Relaxed structures from a DFT study of SiH2Cl adsorbed on Si-terminated CoSi2(111) precovered with 9.9 Cl per nm²

They can include metastable forms and reference structures, such as a clean host or a free molecule. Learned potentials proposed many of the starting structures, and made any amorphous part.

A slab (Cl12Co36H2Si73), relaxed in rev-vdW-DF2 with the first 54 atoms held:
123
Lattice="11.3475 0 0 -5.6737 9.8272 0 0 0 27.5" pbc="T T F"
Si 0 2.184 6
Si 3.783 2.184 6
Si 7.565 2.184 6
Si -1.891 5.46 6
Si 1.891 5.46 6
Si 5.674 5.46 6
Si -3.782 8.735 6
Si 0 8.735 6
Si 3.783 8.735 6
Co 1.891 1.092 6.772
Co 5.674 1.092 6.772
Co 9.456 1.092 6.772
Co 0 4.368 6.772
Co 3.783 4.368 6.772
Co 7.565 4.368 6.772
Co -1.891 7.643 6.772
Co 1.891 7.643 6.772
Co 5.674 7.643 6.772
Si 0 0 7.544
Si 3.783 0 7.544
Si 7.565 0 7.544
Si -1.891 3.276 7.544
Si 1.891 3.276 7.544
Si 5.674 3.276 7.544
Si -3.783 6.552 7.544
Si 0 6.552 7.544
Si 3.783 6.552 7.544
Si 1.891 1.092 9.088
Si 5.674 1.092 9.088
Si 9.456 1.092 9.088
Si 0 4.368 9.088
Si 3.783 4.368 9.088
Si 7.565 4.368 9.088
Si -1.891 7.643 9.088
Si 1.891 7.643 9.088
Si 5.674 7.643 9.088
Co 0 0 9.861
Co 3.783 0 9.861
Co 7.565 0 9.861
Co -1.891 3.276 9.861
Co 1.891 3.276 9.861
Co 5.674 3.276 9.861
Co -3.783 6.552 9.861
Co 0 6.552 9.861
Co 3.783 6.552 9.861
Si 0 2.184 10.633
Si 3.783 2.184 10.633
Si 7.565 2.184 10.633
Si -1.891 5.46 10.633
Si 1.891 5.46 10.633
Si 5.674 5.46 10.633
Si -3.782 8.735 10.633
Si 0 8.735 10.633
Si 3.783 8.735 10.633
Si -0.044 6.512 12.148
Si 7.599 0.005 12.171
Si 1.874 3.224 12.162
Si -1.867 3.262 12.187
Si 5.712 3.253 12.177
Si -3.786 6.562 12.18
Si 3.817 6.57 12.168
Si -1.9 9.82 12.161
Si 5.659 9.813 12.207
Co 3.779 2.152 12.942
Co -1.929 5.439 12.946
Co 1.868 5.423 12.885
Co -0.018 8.723 12.872
Co -0.006 2.175 13.035
Co 7.62 2.161 13.012
Co 5.685 5.459 12.982
Co -3.763 8.751 12.969
Co 3.779 8.739 13.146
Si 3.767 4.353 13.523
Si 1.844 7.601 13.464
Si 5.685 1.077 13.646
Si 0.003 4.389 13.731
Si -1.868 7.637 13.722
Si 1.883 1.103 13.781
Si 7.559 4.344 13.757
Si 5.721 7.638 13.771
Si 9.494 1.114 13.883
Si 0.171 8.669 15.113
Si 3.831 2.178 15.219
Si -1.919 5.455 15.195
Si 1.967 5.495 15.194
Si -3.733 8.784 15.242
Si 7.607 2.165 15.318
Si 0.055 2.269 15.349
Si 5.763 5.522 15.292
Si 4.159 8.93 15.454
Co 2.227 7.74 15.636
Co 3.864 4.38 15.734
Co 5.729 1.016 15.914
Co 0.045 4.589 16.048
Co 7.562 4.314 16.104
Co -1.618 7.576 16.067
Co 5.893 7.623 16.094
Co 1.892 1.19 16.191
Si -1.813 9.784 16.382
Co 9.543 1.201 16.467
Si -1.842 3.371 16.634
Si 2.03 9.749 16.554
Si 5.587 3.207 16.676
Si 2.002 3.458 16.701
Si 3.888 6.523 16.652
Si -3.624 6.557 16.73
Si 0.493 6.788 16.753
Si 0.078 0.723 17.591
Cl 6.151 0.103 18.065
Cl 3.032 0.679 18.189
Cl -0.849 4.368 18.219
Cl 5.928 8.493 18.201
Cl 7.303 5.068 18.305
Cl -2.248 7.446 18.268
Si 8.822 1.526 18.731
H 7.472 2.124 18.652
Cl 5.169 3.047 18.723
Cl 2.13 3.764 18.741
Cl 3.961 6.295 18.717
Cl 0.809 6.893 18.816
Cl 0.435 1.307 19.603
H 9.547 2.479 19.592
Cl 3.029 9.639 19.935

A slab (Cl12Co36H2Si73), relaxed in rev-vdW-DF2 with the first 54 atoms held:
123
Lattice="11.3475 0 0 -5.6737 9.8272 0 0 0 27.5" pbc="T T F"
Si 0 2.184 6
Si 3.783 2.184 6
Si 7.565 2.184 6
Si -1.891 5.46 6
Si 1.891 5.46 6
Si 5.674 5.46 6
Si -3.782 8.735 6
Si 0 8.735 6
Si 3.783 8.735 6
Co 1.891 1.092 6.772
Co 5.674 1.092 6.772
Co 9.456 1.092 6.772
Co 0 4.368 6.772
Co 3.783 4.368 6.772
Co 7.565 4.368 6.772
Co -1.891 7.643 6.772
Co 1.891 7.643 6.772
Co 5.674 7.643 6.772
Si 0 0 7.544
Si 3.783 0 7.544
Si 7.565 0 7.544
Si -1.891 3.276 7.544
Si 1.891 3.276 7.544
Si 5.674 3.276 7.544
Si -3.783 6.552 7.544
Si 0 6.552 7.544
Si 3.783 6.552 7.544
Si 1.891 1.092 9.088
Si 5.674 1.092 9.088
Si 9.456 1.092 9.088
Si 0 4.368 9.088
Si 3.783 4.368 9.088
Si 7.565 4.368 9.088
Si -1.891 7.643 9.088
Si 1.891 7.643 9.088
Si 5.674 7.643 9.088
Co 0 0 9.861
Co 3.783 0 9.861
Co 7.565 0 9.861
Co -1.891 3.276 9.861
Co 1.891 3.276 9.861
Co 5.674 3.276 9.861
Co -3.783 6.552 9.861
Co 0 6.552 9.861
Co 3.783 6.552 9.861
Si 0 2.184 10.633
Si 3.783 2.184 10.633
Si 7.565 2.184 10.633
Si -1.891 5.46 10.633
Si 1.891 5.46 10.633
Si 5.674 5.46 10.633
Si -3.782 8.735 10.633
Si 0 8.735 10.633
Si 3.783 8.735 10.633
Si 3.781 0.006 12.195
Si -1.883 3.264 12.18
Si 1.899 3.256 12.173
Si 5.683 3.252 12.185
Si 3.806 6.516 12.161
Si -3.727 6.552 12.182
Si 0.014 6.568 12.178
Si -5.636 9.779 12.175
Si 1.893 9.809 12.169
Co 0.017 2.139 12.907
Co 1.889 5.465 12.931
Co 5.718 5.456 12.94
Co 3.806 8.677 12.912
Co -0.01 8.761 12.949
Co 3.772 2.179 13.016
Co 7.559 2.164 13.003
Co -1.829 5.443 12.974
Co -3.756 8.732 13.008
Si 9.466 1.049 13.543
Si 3.795 4.394 13.6
Si 5.655 1.103 13.749
Si 0.061 4.301 13.706
Si 7.606 4.384 13.681
Si -1.873 7.631 13.746
Si 1.866 7.649 13.686
Si 5.706 7.626 13.733
Si 1.89 1.091 13.771
Si -0.215 2.039 15.162
Si 3.817 8.56 15.169
Si -0.098 8.742 15.249
Si 7.505 2.432 15.337
Si -1.552 5.412 15.298
Si 5.667 5.48 15.27
Si 1.837 5.606 15.264
Si -3.779 8.761 15.336
Si 3.814 2.119 15.361
Co 9.171 0.918 15.807
Co 3.728 4.384 15.821
Co 0.209 4.035 16.021
Co 7.75 4.677 15.971
Co 1.845 7.859 16.026
Co 5.732 1.102 16.057
Co 1.744 1.227 16.094
Co -1.916 7.525 16.083
Co 5.684 7.618 16.073
Si 5.44 9.815 16.529
Si 9.407 3.158 16.704
Si 5.683 3.482 16.7
Si 3.652 6.521 16.748
Si -1.968 9.783 16.775
Si 2.233 3.272 17.016
Si 0.041 7.218 17.348
Si 2.49 9.518 17.484
Si -3.019 6.264 17.669
Cl 0.201 5.107 18.004
Cl 6.531 0.837 18.244
Cl 6.458 7.29 18.236
Cl 0.601 0.764 18.279
Cl 3.575 0.09 18.839
Cl 9.332 2.93 18.796
Cl 5.733 3.732 18.763
Cl 3.484 6.202 18.794
Cl 2.433 3.164 19.078
Cl 3.462 9.299 19.313
Cl 0.154 7.747 19.389
Si -2.643 5.768 20.022
H 7.654 4.796 20.421
H -1.285 5.325 20.417
Cl -3.07 7.488 21.114

A slab (Cl12Co36H2Si73), relaxed in rev-vdW-DF2 with the first 54 atoms held:
123
Lattice="11.3475 0 0 -5.6737 9.8272 0 0 0 27.5" pbc="T T F"
Si 0 2.184 6
Si 3.783 2.184 6
Si 7.565 2.184 6
Si -1.891 5.46 6
Si 1.891 5.46 6
Si 5.674 5.46 6
Si -3.782 8.735 6
Si 0 8.735 6
Si 3.783 8.735 6
Co 1.891 1.092 6.772
Co 5.674 1.092 6.772
Co 9.456 1.092 6.772
Co 0 4.368 6.772
Co 3.783 4.368 6.772
Co 7.565 4.368 6.772
Co -1.891 7.643 6.772
Co 1.891 7.643 6.772
Co 5.674 7.643 6.772
Si 0 0 7.544
Si 3.783 0 7.544
Si 7.565 0 7.544
Si -1.891 3.276 7.544
Si 1.891 3.276 7.544
Si 5.674 3.276 7.544
Si -3.783 6.552 7.544
Si 0 6.552 7.544
Si 3.783 6.552 7.544
Si 1.891 1.092 9.088
Si 5.674 1.092 9.088
Si 9.456 1.092 9.088
Si 0 4.368 9.088
Si 3.783 4.368 9.088
Si 7.565 4.368 9.088
Si -1.891 7.643 9.088
Si 1.891 7.643 9.088
Si 5.674 7.643 9.088
Co 0 0 9.861
Co 3.783 0 9.861
Co 7.565 0 9.861
Co -1.891 3.276 9.861
Co 1.891 3.276 9.861
Co 5.674 3.276 9.861
Co -3.783 6.552 9.861
Co 0 6.552 9.861
Co 3.783 6.552 9.861
Si 0 2.184 10.633
Si 3.783 2.184 10.633
Si 7.565 2.184 10.633
Si -1.891 5.46 10.633
Si 1.891 5.46 10.633
Si 5.674 5.46 10.633
Si -3.782 8.735 10.633
Si 0 8.735 10.633
Si 3.783 8.735 10.633
Si 3.828 0.026 12.176
Si 5.708 3.24 12.189
Si -1.869 3.288 12.158
Si 1.901 3.286 12.181
Si 3.803 6.47 12.178
Si 7.554 6.508 12.161
Si 0.007 6.595 12.175
Si 1.895 9.789 12.201
Si 5.656 9.773 12.155
Co -0.02 2.15 12.909
Co -1.897 5.466 12.919
Co 3.774 8.617 12.903
Co -3.788 8.709 12.891
Co 7.651 2.153 12.951
Co 5.707 5.405 13.01
Co 1.837 5.461 12.964
Co 3.771 2.2 13.077
Co 0.001 8.79 13.129
Si 1.861 1.053 13.495
Si -1.917 7.644 13.568
Si 9.514 0.961 13.679
Si -0.048 4.321 13.698
Si 7.605 4.338 13.722
Si 3.753 4.429 13.719
Si 5.732 7.617 13.707
Si 5.721 1.216 13.778
Si 1.883 7.629 13.791
Si 7.937 2.022 15.239
Si 0.139 2.17 15.231
Si -1.797 5.619 15.194
Si 3.846 8.459 15.173
Si -3.546 8.863 15.223
Si 1.631 5.51 15.268
Si 5.864 5.565 15.347
Si 4.034 2.558 15.417
Si 0.406 9.152 15.4
Co 2.204 1.275 15.661
Co -1.492 7.895 15.785
Co 9.851 0.705 15.974
Co 7.815 4.245 15.992
Co -0.194 4.26 16.001
Co 3.681 4.778 16.01
Co 5.938 7.835 15.998
Co 5.918 1.56 16.075
Co 1.965 7.623 16.182
Si 3.983 0.226 16.643
Si -3.415 6.749 16.649
Si 1.943 3.354 16.658
Si 0.532 0.202 16.877
Si 9.63 2.766 16.884
Si 5.616 3.743 17.002
Si 0.075 7.333 17.434
Si 2.772 9.453 17.465
Si 3.201 6.337 17.61
Cl 6.812 0.988 18.031
Cl -0.249 5.285 18.012
Cl 5.13 7.242 18.05
Cl 3.793 0.472 18.691
Cl 1.769 3.049 18.701
Cl -3.252 6.454 18.708
Cl 0.704 0.107 18.936
Cl 9.442 2.847 18.942
Si 5.463 3.896 19.442
Cl 0.017 7.97 19.41
Cl 3.228 9.285 19.504
Cl 2.71 5.979 19.592
H 4.121 3.328 19.699
H 5.599 5.319 19.82
Cl 6.722 2.881 20.736

A slab (Cl12Co36H2Si73), relaxed in rev-vdW-DF2 with the first 54 atoms held:
123
Lattice="11.3475 0 0 -5.6737 9.8272 0 0 0 27.5" pbc="T T F"
Si 0 2.184 6
Si 3.783 2.184 6
Si 7.565 2.184 6
Si -1.891 5.46 6
Si 1.891 5.46 6
Si 5.674 5.46 6
Si -3.782 8.735 6
Si 0 8.735 6
Si 3.783 8.735 6
Co 1.891 1.092 6.772
Co 5.674 1.092 6.772
Co 9.456 1.092 6.772
Co 0 4.368 6.772
Co 3.783 4.368 6.772
Co 7.565 4.368 6.772
Co -1.891 7.643 6.772
Co 1.891 7.643 6.772
Co 5.674 7.643 6.772
Si 0 0 7.544
Si 3.783 0 7.544
Si 7.565 0 7.544
Si -1.891 3.276 7.544
Si 1.891 3.276 7.544
Si 5.674 3.276 7.544
Si -3.783 6.552 7.544
Si 0 6.552 7.544
Si 3.783 6.552 7.544
Si 1.891 1.092 9.088
Si 5.674 1.092 9.088
Si 9.456 1.092 9.088
Si 0 4.368 9.088
Si 3.783 4.368 9.088
Si 7.565 4.368 9.088
Si -1.891 7.643 9.088
Si 1.891 7.643 9.088
Si 5.674 7.643 9.088
Co 0 0 9.861
Co 3.783 0 9.861
Co 7.565 0 9.861
Co -1.891 3.276 9.861
Co 1.891 3.276 9.861
Co 5.674 3.276 9.861
Co -3.783 6.552 9.861
Co 0 6.552 9.861
Co 3.783 6.552 9.861
Si 0 2.184 10.633
Si 3.783 2.184 10.633
Si 7.565 2.184 10.633
Si -1.891 5.46 10.633
Si 1.891 5.46 10.633
Si 5.674 5.46 10.633
Si -3.782 8.735 10.633
Si 0 8.735 10.633
Si 3.783 8.735 10.633
Si 1.881 3.245 12.162
Si 5.689 3.273 12.169
Si 9.434 3.275 12.182
Si -0.008 6.533 12.164
Si -3.766 6.568 12.173
Si 3.8 6.564 12.165
Si -5.653 9.826 12.183
Si -1.858 9.808 12.175
Si 1.906 9.816 12.187
Co -0.025 2.18 12.945
Co 1.886 5.447 12.916
Co 0.028 8.696 12.95
Co 3.792 2.154 12.965
Co 7.546 2.168 12.982
Co -1.898 5.46 12.967
Co 5.702 5.479 12.978
Co 3.811 8.738 12.974
Co -3.751 8.757 12.969
Si 3.779 4.359 13.526
Si 1.889 1.118 13.725
Si 5.658 1.054 13.725
Si 9.439 1.093 13.742
Si 0.008 4.373 13.701
Si 7.565 4.35 13.734
Si 1.923 7.613 13.701
Si -1.882 7.65 13.74
Si 5.712 7.662 13.73
Si -0.058 2.221 15.198
Si 1.93 5.423 15.2
Si -1.9 5.473 15.224
Si 0.052 8.655 15.207
Si 3.819 8.687 15.244
Si -3.717 8.822 15.249
Si 3.787 2.136 15.292
Si 7.462 2.162 15.27
Si 5.755 5.539 15.264
Co 3.883 4.374 15.736
Co 5.616 0.958 16.045
Co 0.039 4.398 16.036
Co 2.019 7.568 16.035
Co 1.831 1.212 16.055
Co 7.561 4.326 16.07
Co -1.874 7.693 16.108
Co 5.745 7.756 16.076
Co 9.37 1.121 16.156
Si 11.25 0.101 16.535
Si 9.45 3.268 16.538
Si 1.934 9.737 16.529
Si 0.033 6.534 16.644
Si 5.592 3.214 16.706
Si 2.069 3.429 16.704
Si 3.944 6.44 16.709
Si -3.744 6.596 16.691
Si 3.648 0.095 16.847
Cl 6.339 0.174 18.182
Cl 0.887 1.024 18.163
Cl -0.751 4.031 18.204
Cl 1.487 6.928 18.209
Cl 6.661 7.889 18.248
Cl 7.603 5.046 18.262
Cl -1.44 7.167 18.299
Si 9.176 1.259 18.559
Cl 4.278 6.095 18.743
Cl 5.399 3.056 18.778
Cl 2.25 3.637 18.782
Cl 3.569 0.26 18.961
H 7.977 2.045 18.969
H 10.271 1.849 19.351
Cl 3.484 9.214 19.529

A slab (Cl12Co36H2Si73), relaxed in rev-vdW-DF2 with the first 54 atoms held:
123
Lattice="11.3475 0 0 -5.6737 9.8272 0 0 0 27.5" pbc="T T F"
Si 0 2.184 6
Si 3.783 2.184 6
Si 7.565 2.184 6
Si -1.891 5.46 6
Si 1.891 5.46 6
Si 5.674 5.46 6
Si -3.782 8.735 6
Si 0 8.735 6
Si 3.783 8.735 6
Co 1.891 1.092 6.772
Co 5.674 1.092 6.772
Co 9.456 1.092 6.772
Co 0 4.368 6.772
Co 3.783 4.368 6.772
Co 7.565 4.368 6.772
Co -1.891 7.643 6.772
Co 1.891 7.643 6.772
Co 5.674 7.643 6.772
Si 0 0 7.544
Si 3.783 0 7.544
Si 7.565 0 7.544
Si -1.891 3.276 7.544
Si 1.891 3.276 7.544
Si 5.674 3.276 7.544
Si -3.783 6.552 7.544
Si 0 6.552 7.544
Si 3.783 6.552 7.544
Si 1.891 1.092 9.088
Si 5.674 1.092 9.088
Si 9.456 1.092 9.088
Si 0 4.368 9.088
Si 3.783 4.368 9.088
Si 7.565 4.368 9.088
Si -1.891 7.643 9.088
Si 1.891 7.643 9.088
Si 5.674 7.643 9.088
Co 0 0 9.861
Co 3.783 0 9.861
Co 7.565 0 9.861
Co -1.891 3.276 9.861
Co 1.891 3.276 9.861
Co 5.674 3.276 9.861
Co -3.783 6.552 9.861
Co 0 6.552 9.861
Co 3.783 6.552 9.861
Si 0 2.184 10.633
Si 3.783 2.184 10.633
Si 7.565 2.184 10.633
Si -1.891 5.46 10.633
Si 1.891 5.46 10.633
Si 5.674 5.46 10.633
Si -3.782 8.735 10.633
Si 0 8.735 10.633
Si 3.783 8.735 10.633
Si 0.012 0.003 12.165
Si 7.569 0.006 12.179
Si 1.903 3.277 12.172
Si 5.668 3.272 12.174
Si 9.455 3.274 12.177
Si 7.563 6.539 12.171
Si 0.004 6.558 12.182
Si 3.77 6.577 12.177
Si -1.882 9.791 12.173
Co 3.797 2.138 12.936
Co 0.013 2.19 12.942
Co 5.652 5.465 12.935
Co 7.554 2.188 12.971
Co -1.888 5.456 12.965
Co 1.889 5.469 12.967
Co -3.779 8.706 12.951
Co 0.021 8.734 12.992
Co 3.795 8.771 12.956
Si 1.884 1.072 13.677
Si 9.454 1.128 13.722
Si 3.766 4.348 13.661
Si 0.003 4.379 13.719
Si 7.552 4.385 13.688
Si -1.868 7.639 13.72
Si 1.918 7.642 13.731
Si 5.652 7.638 13.719
Si 5.691 1.077 13.76
Si 3.802 2.081 15.176
Si -0.019 2.199 15.195
Si 5.537 5.457 15.2
Si -3.792 8.708 15.196
Si 3.792 8.82 15.213
Si 7.537 2.271 15.256
Si -1.888 5.455 15.254
Si 1.884 5.504 15.273
Si 0.058 8.711 15.286
Co 1.843 1.019 16.007
Co 3.727 4.276 15.953
Co -0.034 4.386 16.042
Co 7.469 4.441 15.978
Co 9.427 1.256 16.07
Co 5.577 7.609 16.077
Co -1.839 7.668 16.057
Co 1.99 7.663 16.064
Co 5.683 1.09 16.239
Si 1.871 3.187 16.434
Si 7.523 6.583 16.429
Si 11.312 0.01 16.643
Si 7.591 0.106 16.563
Si -1.86 9.818 16.596
Si 5.586 3.237 16.652
Si -1.993 3.472 16.786
Si 3.75 6.386 16.805
Si 0.062 6.572 16.771
Cl 3.746 3.396 18.084
Cl 10.269 1.087 18.229
Cl 0.833 3.717 18.179
Cl 6.548 4.402 18.19
Cl -2.739 7.059 18.191
Cl 2.297 8.654 18.185
Cl 2.504 0.513 18.258
Cl 5.787 8.229 18.26
Si 5.659 0.835 18.639
Cl -2.01 3.863 18.868
Cl 3.649 6.19 18.915
Cl 0.149 6.6 18.879
H -0.29 9.236 18.986
H 4.653 1.625 19.379
Cl 7.315 1.392 19.819

A slab (Cl11Co36Si72), relaxed in rev-vdW-DF2 with the first 54 atoms held:
119
Lattice="11.3475 0 0 -5.6737 9.8272 0 0 0 27.5" pbc="T T F"
Si 0 2.184 6
Si 3.783 2.184 6
Si 7.565 2.184 6
Si -1.891 5.46 6
Si 1.891 5.46 6
Si 5.674 5.46 6
Si -3.782 8.735 6
Si 0 8.735 6
Si 3.783 8.735 6
Co 1.891 1.092 6.772
Co 5.674 1.092 6.772
Co 9.456 1.092 6.772
Co 0 4.368 6.772
Co 3.783 4.368 6.772
Co 7.565 4.368 6.772
Co -1.891 7.643 6.772
Co 1.891 7.643 6.772
Co 5.674 7.643 6.772
Si 0 0 7.544
Si 3.783 0 7.544
Si 7.565 0 7.544
Si -1.891 3.276 7.544
Si 1.891 3.276 7.544
Si 5.674 3.276 7.544
Si -3.783 6.552 7.544
Si 0 6.552 7.544
Si 3.783 6.552 7.544
Si 1.891 1.092 9.088
Si 5.674 1.092 9.088
Si 9.456 1.092 9.088
Si 0 4.368 9.088
Si 3.783 4.368 9.088
Si 7.565 4.368 9.088
Si -1.891 7.643 9.088
Si 1.891 7.643 9.088
Si 5.674 7.643 9.088
Co 0 0 9.861
Co 3.783 0 9.861
Co 7.565 0 9.861
Co -1.891 3.276 9.861
Co 1.891 3.276 9.861
Co 5.674 3.276 9.861
Co -3.783 6.552 9.861
Co 0 6.552 9.861
Co 3.783 6.552 9.861
Si 0 2.184 10.633
Si 3.783 2.184 10.633
Si 7.565 2.184 10.633
Si -1.891 5.46 10.633
Si 1.891 5.46 10.633
Si 5.674 5.46 10.633
Si -3.782 8.735 10.633
Si 0 8.735 10.633
Si 3.783 8.735 10.633
Si 3.79 0.005 12.182
Si -1.868 3.264 12.174
Si 1.889 3.268 12.182
Si 5.679 3.265 12.172
Si -3.75 6.542 12.177
Si 3.795 6.518 12.175
Si 0.037 6.565 12.175
Si -5.65 9.797 12.178
Si 1.931 9.809 12.171
Co 0.005 2.152 12.948
Co 7.57 2.175 12.945
Co -1.841 5.458 12.92
Co 0.03 8.767 12.92
Co 3.785 2.185 12.995
Co 1.884 5.457 12.984
Co 5.7 5.457 12.973
Co -3.771 8.716 12.985
Co 3.822 8.681 12.958
Si 9.459 1.067 13.624
Si 3.776 4.378 13.637
Si 7.606 4.37 13.639
Si 1.893 1.09 13.675
Si 5.666 1.118 13.731
Si 0.018 4.316 13.743
Si 1.888 7.638 13.719
Si -1.851 7.653 13.679
Si 5.714 7.618 13.774
Si -1.74 5.53 15.207
Si 3.862 8.546 15.23
Si -0.003 8.816 15.192
Si -0.175 2.066 15.262
Si 3.794 2.148 15.335
Si 7.531 2.23 15.257
Si 5.747 5.471 15.289
Si 1.763 5.566 15.339
Si -3.756 8.678 15.309
Co 3.756 4.42 15.85
Co 9.191 0.82 15.904
Co 1.794 1.061 15.914
Co 7.721 4.407 15.882
Co -0.118 4.168 16.048
Co -1.782 7.675 15.964
Co 5.695 1.119 16.052
Co 1.853 7.85 16.063
Co 5.686 7.597 16.168
Si 1.908 3.268 16.599
Si 5.696 3.4 16.623
Si -3.591 6.533 16.642
Si 11.182 0.012 16.672
Si -1.947 9.819 16.719
Si 9.347 2.961 16.786
Si 3.636 6.553 16.768
Si 0.024 7.297 17.412
Si 2.414 9.507 17.573
Cl -0.09 5.201 18.041
Cl 6.407 0.852 18.225
Cl 6.591 7.146 18.338
Cl 0.244 0.624 18.609
Cl 2.279 3.166 18.639
Cl 5.692 3.792 18.667
Cl 3.376 0.122 18.759
Cl 3.453 6.165 18.797
Cl 9.071 3.058 18.852
Cl -0.025 7.809 19.454
Cl 3.149 9.236 19.492
